Calculated properties

Compound	System	Functional	Remark	Result
an isolated pair of neutral C and Re atoms	lowest electronic state found, relative to the separate atoms	scalar-relativistic MP2	not checked against measurements	interaction energy (0.2 Å apart) 7126.7 eV; interaction energy (0.25 Å apart) 4349.1 eV; interaction energy (0.3 Å apart) 2837.4 eV; interaction energy (0.35 Å apart) 1913.3 eV; interaction energy (0.4 Å apart) 1321.7 eV; interaction energy (0.45 Å apart) 937.4 eV
isolated Be⁰–Rh⁰ atom pair	lowest electronic state found, relative to the separate atoms	scalar-relativistic r²SCAN	not checked against measurements	interaction energy (0.9 Å apart) 45.72 eV; interaction energy (1 Å apart) 26.69 eV; interaction energy (1.1 Å apart) 15.42 eV; interaction energy (1.2 Å apart) 8.710 eV; interaction energy (1.3 Å apart) 4.203 eV; interaction energy (1.4 Å apart) 1.236 eV
an isolated pair of neutral Li and Fe atoms	lowest electronic state found, relative to the separate atoms	scalar-relativistic MP2	not checked against measurements	interaction energy (1.3 Å apart) 3.743 eV; interaction energy (1.4 Å apart) 2.424 eV; interaction energy (1.5 Å apart) 1.497 eV; interaction energy (1.6 Å apart) 0.844 eV; interaction energy (1.8 Å apart) 0.107 eV; interaction energy (2 Å apart) -0.248 eV
an isolated pair of neutral Br and La atoms	lowest electronic state found, relative to the separate atoms	scalar-relativistic Hartree-Fock	not checked against measurements	interaction energy (2.2 Å apart) -0.686 eV; interaction energy (2.4 Å apart) -2.713 eV
isolated Be⁰–Au⁰ atom pair	lowest electronic state found, relative to the separate atoms	scalar-relativistic ωB97M-V	not checked against measurements	interaction energy (0.15 Å apart) 9144.9 eV; interaction energy (0.2 Å apart) 5057.5 eV; interaction energy (0.25 Å apart) 3109.6 eV; interaction energy (0.3 Å apart) 2048.6 eV; interaction energy (0.35 Å apart) 1399.2 eV; interaction energy (0.4 Å apart) 979.2 eV
an isolated pair of neutral B and Mn atoms	lowest electronic state found, relative to the separate atoms	scalar-relativistic CCSD(T)	not checked against measurements	interaction energy (0.1 Å apart) 9060.2 eV; interaction energy (0.125 Å apart) 6343.8 eV; interaction energy (0.15 Å apart) 4655.5 eV; interaction energy (0.2 Å apart) 2705.5 eV; interaction energy (0.25 Å apart) 1675.4 eV; interaction energy (0.3 Å apart) 1094.4 eV
an isolated pair of neutral Ne and Re atoms	lowest electronic state found, relative to the separate atoms	scalar-relativistic PBE0	not checked against measurements; lacks spin-orbit coupling, which matters here	interaction energy (2.6 Å apart) 0.308 eV; interaction energy (2.8 Å apart) 0.171 eV; interaction energy (3 Å apart) 0.091 eV; interaction energy (3.25 Å apart) 0.038 eV
isolated Be⁰–In⁰ atom pair	lowest electronic state found, relative to the separate atoms	scalar-relativistic MP2	not checked against measurements	interaction energy (0.4 Å apart) 793.8 eV; interaction energy (0.45 Å apart) 583.4 eV; interaction energy (0.5 Å apart) 441.9 eV; interaction energy (0.6 Å apart) 267.1 eV; interaction energy (0.7 Å apart) 161.0 eV; interaction energy (0.8 Å apart) 98.33 eV
isolated Ru⁰–Tl⁰ atom pair	lowest electronic state found, relative to the separate atoms	scalar-relativistic ωB97M-V	not checked against measurements; lacks spin-orbit coupling, which matters here	interaction energy (1.8 Å apart) 8.636 eV; interaction energy (2 Å apart) 2.461 eV; interaction energy (2.2 Å apart) -0.149 eV; interaction energy (2.4 Å apart) -1.084 eV
isolated Rb⁰–Mo⁰ atom pair	lowest electronic state found, relative to the separate atoms	scalar-relativistic Hartree-Fock	not checked against measurements	interaction energy (1.4 Å apart) 44.06 eV; interaction energy (1.5 Å apart) 31.16 eV; interaction energy (1.6 Å apart) 22.05 eV; interaction energy (1.8 Å apart) 11.55 eV; interaction energy (2 Å apart) 6.480 eV; interaction energy (2.2 Å apart) 3.833 eV
isolated V⁰–W⁰ atom pair	lowest electronic state found, relative to the separate atoms	scalar-relativistic ωB97M-V	not checked against measurements	interaction energy (0.7 Å apart) 650.6 eV; interaction energy (0.8 Å apart) 366.1 eV; interaction energy (0.9 Å apart) 209.5 eV
isolated H⁰–Cu⁰ atom pair	lowest electronic state found, relative to the separate atoms	scalar-relativistic ωB97M-V	not checked against measurements	interaction energy (0.25 Å apart) 398.2 eV; interaction energy (0.3 Å apart) 254.9 eV; interaction energy (0.35 Å apart) 168.4 eV; interaction energy (0.4 Å apart) 114.4 eV; interaction energy (0.45 Å apart) 79.78 eV; interaction energy (0.5 Å apart) 56.82 eV
isolated Li⁰–Nb⁰ atom pair	lowest electronic state found, relative to the separate atoms	scalar-relativistic CCSD(T)	not checked against measurements	interaction energy (0.1 Å apart) 8466.9 eV; interaction energy (0.125 Å apart) 5850.4 eV; interaction energy (0.15 Å apart) 4231.8 eV; interaction energy (0.2 Å apart) 2460.5 eV; interaction energy (0.25 Å apart) 1594.1 eV; interaction energy (0.3 Å apart) 1102.1 eV
isolated B⁰–La⁰ atom pair	lowest electronic state found, relative to the separate atoms	scalar-relativistic Hartree-Fock	not checked against measurements	interaction energy (1.6 Å apart) 4.133 eV; interaction energy (1.8 Å apart) 1.175 eV; interaction energy (2 Å apart) -0.767 eV
isolated Ne⁰–Se⁰ atom pair	lowest electronic state found, relative to the separate atoms	scalar-relativistic LDA	not checked against measurements	interaction energy (0.45 Å apart) 932.7 eV; interaction energy (0.5 Å apart) 691.0 eV; interaction energy (0.6 Å apart) 403.6 eV; interaction energy (0.7 Å apart) 240.3 eV; interaction energy (0.8 Å apart) 141.3 eV; interaction energy (0.9 Å apart) 83.45 eV
isolated Ca⁰–V⁰ atom pair	lowest electronic state found, relative to the separate atoms	scalar-relativistic MP2	not checked against measurements; far from CCSD(T), as second order isn't enough	interaction energy (1.4 Å apart) 13.01 eV
isolated Zr⁰–Au⁰ atom pair	lowest electronic state found, relative to the separate atoms	scalar-relativistic MP2	not checked against measurements	interaction energy (1.3 Å apart) 62.92 eV; interaction energy (1.4 Å apart) 39.80 eV; interaction energy (1.5 Å apart) 24.77 eV; interaction energy (1.6 Å apart) 15.01 eV; interaction energy (1.8 Å apart) 4.477 eV; interaction energy (2 Å apart) -0.132 eV
isolated Be⁰–Ba⁰ atom pair	lowest electronic state found, relative to the separate atoms	scalar-relativistic r²SCAN	not checked against measurements	interaction energy (0.4 Å apart) 908.4 eV; interaction energy (0.45 Å apart) 678.9 eV; interaction energy (0.5 Å apart) 515.4 eV; interaction energy (0.6 Å apart) 306.0 eV; interaction energy (0.7 Å apart) 189.8 eV; interaction energy (0.8 Å apart) 123.9 eV
an isolated pair of neutral F and Se atoms	lowest electronic state found, relative to the separate atoms	scalar-relativistic ωB97M-V	not checked against measurements	interaction energy (1 Å apart) 39.07 eV; interaction energy (1.1 Å apart) 20.33 eV; interaction energy (1.2 Å apart) 9.470 eV; interaction energy (1.3 Å apart) 3.227 eV; interaction energy (1.4 Å apart) -0.296 eV; interaction energy (1.5 Å apart) -2.198 eV
isolated N⁰–Ba⁰ atom pair	lowest electronic state found, relative to the separate atoms	scalar-relativistic PBE0	not checked against measurements	interaction energy (0.5 Å apart) 783.0 eV; interaction energy (0.6 Å apart) 447.3 eV; interaction energy (0.7 Å apart) 272.2 eV; interaction energy (0.8 Å apart) 171.3 eV; interaction energy (0.9 Å apart) 106.8 eV; interaction energy (1 Å apart) 64.74 eV
Na–Na pair (neutral atoms, isolated)	lowest electronic state found, relative to the separate atoms	scalar-relativistic MP2	not checked against measurements	interaction energy (1.4 Å apart) 5.841 eV; interaction energy (1.5 Å apart) 4.022 eV; interaction energy (1.6 Å apart) 2.835 eV; interaction energy (1.8 Å apart) 1.447 eV; interaction energy (2 Å apart) 0.669 eV; interaction energy (2.2 Å apart) 0.169 eV
isolated Si⁰–Br⁰ atom pair	lowest electronic state found, relative to the separate atoms	scalar-relativistic ωB97M-V	not checked against measurements	interaction energy (1.1 Å apart) 62.06 eV; interaction energy (1.2 Å apart) 40.73 eV; interaction energy (1.3 Å apart) 25.69 eV; interaction energy (1.4 Å apart) 15.30 eV; interaction energy (1.5 Å apart) 8.243 eV; interaction energy (1.6 Å apart) 3.546 eV
isolated Ne⁰–K⁰ atom pair	lowest electronic state found, relative to the separate atoms	scalar-relativistic LDA	not checked against measurements	interaction energy (2.6 Å apart) 0.026 eV; interaction energy (2.8 Å apart) -0.001 eV; interaction energy (3 Å apart) -0.012 eV
an isolated pair of neutral Xe and Re atoms	lowest electronic state found, relative to the separate atoms	scalar-relativistic MP2	not checked against measurements; lacks spin-orbit coupling, which matters here	interaction energy (2 Å apart) 7.053 eV; interaction energy (2.2 Å apart) 3.607 eV; interaction energy (2.4 Å apart) 1.981 eV; interaction energy (2.6 Å apart) 1.185 eV; interaction energy (2.8 Å apart) 0.724 eV; interaction energy (3 Å apart) 0.431 eV